Task: estimate the r²SCAN result for CsMn(CN)3 in Fm-3m.
Answer: mean imaginary part of the interband dielectric function from 800 to 2500 nm 2.9

Q: What does r²SCAN give for Al2Rh2NiFeTi2 in P-4m2?
A: The total magnetic moment per atom is 0.00 μB per atom.

Task: estimate the HSE result for neptunium dihydride in Fm-3m.
Answer: calculated VBM–CBM gap 0.00 eV

Q: What does r2SCAN+rVV10 give for AgCuBr6 (silver copper bromide) in P-1?
A: The electric field gradient (EFG) Vzz at silver nuclei is -1.64 ×10²¹ V/m², the silver electric field gradient (EFG) asymmetry parameter is 0.48, the electric field gradient (EFG) Vzz at copper nuclei is -9.19 ×10²¹ V/m², the copper electric field gradient (EFG) asymmetry parameter is 0.01, the absolute value of the nuclear quadrupole coupling constant of copper is 48.9 MHz and the highest ν_NQR(Cu) is 24.4 MHz.

Task: estimate the r²SCAN result for the Mg-Cu compound MgCu2 in P63/mmc.
Answer: free-carrier plasma frequency 6.93 eV, RMS Fermi velocity 8.36 ×10⁵ m/s, electrical resistivity times electron MFP 9.08 ×10⁻¹⁶ Ω m², plasma frequency along the direction where it is lowest 6.35 eV, ωp,max 7.20 eV and resistivity scaling figure of merit ρλ for the best axis 8.60 ×10⁻¹⁶ Ω m²

Task: estimate the r2SCAN+rVV10 result for Ga2TeSeS in Cc.
Answer: occupied Te 5p band centre relative to the VBM -2.77 eV, Se 4p orbital occupancy per atom 4.5, occupied Se 4p band centre relative to the VBM -2.28 eV, S 3p orbital occupancy per atom 4.5 and occupied S 3p band centre relative to the VBM -3.61 eV

Task: estimate the r²SCAN result for the Mo-Ir compound MoIr in P4/mmm.
Answer: L* 83, CIELAB a* -1, CIE b* 0.00 and CIE 1976 a,b chroma 1

Task: estimate the r²SCAN result for LuOsB4 in Pbam.
Answer: average Lu Bader charge 1.79 e, average Os Bader charge -0.11 e and average B Bader charge -0.42 e

Q: What does r2SCAN+rVV10 shifted to the HSE06 gap give for YAuTe2 in Cm?
A: The calculated optical absorption onset relative to Eg is 0.26 eV, the direct absorption edge (α = 10 μm⁻¹) is 1.92 eV, the 589 nm absorption coefficient due to k-conserving transitions is 15 per μm and the ideal solar cell efficiency for a 0.5 μm thick absorber with direct absorption only is 26.5 %.

Task: estimate the r2SCAN+rVV10 result for TiTa4S10 (titanium tantalum sulfide) in R3m.
Answer: formation energy -1.24 eV per atom

Q: What does r2SCAN+rVV10 give for iridium(III) iodide in C2/m?
A: The E_hull is 0.0 meV per atom, the cohesive energy of the solid is 3.19 eV per atom, the ρ is 7.26 g/cm3 and the E_form (SOC) is -0.169 eV per atom.
In experiments on IrI3 (C2/m), the density is 7.4 g/cm³ (monoclinic).

Q: What does r²SCAN give for PaNpPu2S4 in P2/m?
A: The N(EF) with SOC is 0.76 per eV per atom.

Q: What does r2SCAN+rVV10 give for Ge3TeSe2 in Cmc21?
A: The mean Bader basin volume V_Bader of Ge is 25.4 Å3, the mean Bader basin volume V_Bader of Te is 39.6 Å3 and the mean Bader basin volume V_Bader of Se is 33.1 Å3.

Q: What does r2SCAN+rVV10 give for C12H9ClN4Pt in C2/c?
A: The m*_DOS (electrons) is 5.8 m0, the conduction-band effective DOS at room temperature is 3.5e+20 per cm³, the gap to the next-higher conduction band is 0.13 eV, the valence-band hole effective mass is 29 m0, the density of states effective mass of holes is 13 m0 and the effective density of states in the valence band at room temperature is 1.1e+21 per cm³.

Task: estimate the r²SCAN result for Y6Ga2Bi in Immm.
Answer: N(EF) with SOC 0.60 per eV per atom

Task: estimate the r²SCAN result for the Sc-Ni-Pt compound Sc12Ni6Pt in Im-3.
Answer: calculated band gap in the presence of spin-orbit coupling 0.00 eV

Task: estimate the r²SCAN result for the La-Zn-Al compound La2ZnAl7 in P-4m2.
Answer: mean Bader basin volume V_Bader of La 23.9 Å3, mean Bader basin volume V_Bader of Zn 21.4 Å3 and mean Bader basin volume V_Bader of Al 19.8 Å3

Task: estimate the r2SCAN+rVV10 result for Sn2PTe in R-3m.
Answer: reflectance (λ = 450 nm) 70 %, reflectance (λ = 550 nm) 72 %, reflectance (λ = 633 nm) 75 % and reflectance (λ = 650 nm) 74 %

Q: What does r2SCAN+U give for RbBaCrO4 (rubidium barium chromium oxide) in Pnma?
A: The b-axis hole mass mh,b is 2.3 m0, the effective hole mass along the crystallographic c axis is 5.0 m0 and the hole effective mass along the a axis is 7.6 m0.

Q: What does r²SCAN give for CaNb3Se6 (calcium niobium selenide) in P63/mcm?
A: The imaginary part of the interband dielectric function at 3 eV is 9.0 and the imaginary part of the interband dielectric function at 5 eV is 11.

Q: What does r2SCAN+rVV10 give for KLiZnCl4 in P21/m?
A: The E_hull is 35 meV per atom, the cohesive energy of the solid is 3.22 eV per atom and the ρ is 2.51 g/cm3.

Task: estimate the r²SCAN result for TaWMo in I4mm.
Answer: mean Bader basin volume V_Bader of Ta 14.9 Å3, mean Bader basin volume V_Bader of W 17.9 Å3 and mean Bader basin volume V_Bader of Mo 16.3 Å3

Task: estimate the r²SCAN result for the V-Mo compound V5Mo7 in C2/m.
Answer: L* 82, CIELAB a* -1, CIE b* 2 and CIE 1976 a,b chroma 2

Q: What does r2SCAN+rVV10 give for C14H13NO2 in P-1?
A: The N 2p orbital occupancy per atom is 3.6 and the occupied N 2p band centre relative to the VBM is -5.90 eV.